First-principles data

1. Mg2FeF6 (P42/mnm): r2SCAN+U and HSE06 electronic permittivity 2.07, ionic permittivity 3.54, refractive index 1.44, birefringence 0.016, reflectance below the gap 0.032, electronic polarisability 6.37 Å³ per formula unit
2. Ba2CuGe2O7 (P-421m, tetragonal): HSE06 hybrid DFT electronic permittivity 3.10, refractive index 1.76, birefringence 0.045, reflectance below the gap 0.076, electronic polarisability 19.3 Å³ per formula unit
3. Ba2Nb2O10Te (Pbca, orthorhombic): HSE06 hybrid DFT electronic permittivity 3.64, refractive index 1.91, birefringence 0.110, reflectance below the gap 0.098, electronic polarisability 25.3 Å³ per formula unit
4. YBiO4 (yttrium bismuth oxide) (C2/c, monoclinic): HSE06 hybrid DFT electronic permittivity 4.82, refractive index 2.20, birefringence 0.170, reflectance below the gap 0.140, electronic polarisability 10.6 Å³ per formula unit
5. C2H14F2Fe2N2O10S2 (P-1, triclinic): HSE06 hybrid DFT electronic permittivity 2.44, refractive index 1.56, birefringence 0.028, reflectance below the gap 0.048, electronic polarisability 23.1 Å³ per formula unit
6. Ca2AlVO5 (calcium aluminum vanadium oxide) (Cm, monoclinic): r2SCAN+U and HSE06 electronic permittivity 3.70, ionic permittivity 10.0, refractive index 1.92, birefringence 0.198, reflectance below the gap 0.100, electronic polarisability 12.2 Å³ per formula unit
7. ZrNF (P21/c): r2SCAN meta-GGA electronic permittivity 5.58, ionic permittivity 15.4, refractive index 2.36, birefringence 0.673, reflectance below the gap 0.164, electronic polarisability 5.48 Å³ per formula unit
8. AsNSr2Zn (P21/m, monoclinic): r2SCAN meta-GGA electronic permittivity 7.56, ionic permittivity 9.17, refractive index 2.75, birefringence 0.499, reflectance below the gap 0.218, electronic polarisability 18.5 Å³ per formula unit
9. Ti9O17 (P-1): HSE06 hybrid DFT electronic permittivity 6.56, refractive index 2.56, birefringence 0.537, reflectance below the gap 0.192, electronic polarisability 42.8 Å³ per formula unit
10. NaAuO2 (sodium gold oxide) (Cmcm, orthorhombic): HSE06 hybrid DFT electronic permittivity 3.81, refractive index 1.95, birefringence 0.741, reflectance below the gap 0.104, electronic polarisability 6.78 Å³ per formula unit
11. CCa4N4 (Pnma, orthorhombic): r2SCAN meta-GGA electronic permittivity 4.58, ionic permittivity 10.2, refractive index 2.14, birefringence 0.080, reflectance below the gap 0.132, electronic polarisability 18.2 Å³ per formula unit
12. Ca3P4 (calcium phosphide) (Fdd2, orthorhombic): r2SCAN meta-GGA electronic permittivity 9.52, ionic permittivity 6.63, refractive index 3.09, birefringence 0.437, reflectance below the gap 0.261, electronic polarisability 27.6 Å³ per formula unit
13. Cl2NbSe2 (P-1, triclinic): r2SCAN and r2SCAN+rVV10 electronic permittivity 5.67, ionic permittivity 1.35, refractive index 2.38, birefringence 0.391, reflectance below the gap 0.167, electronic polarisability 17.3 Å³ per formula unit
14. Sr2NF (Fd-3m): r2SCAN meta-GGA electronic permittivity 4.29, ionic permittivity 16.7, refractive index 2.07, birefringence 0.000, reflectance below the gap 0.122, electronic polarisability 9.41 Å³ per formula unit
15. CCoN2 (P63/mmc, hexagonal): HSE06 hybrid DFT electronic permittivity 5.03, refractive index 2.24, birefringence 0.916, reflectance below the gap 0.147, electronic polarisability 5.57 Å³ per formula unit
16. Ag4(SO4)Te (P213): HSE06 hybrid DFT electronic permittivity 5.79, refractive index 2.41, birefringence 0.000, reflectance below the gap 0.171, electronic polarisability 24.5 Å³ per formula unit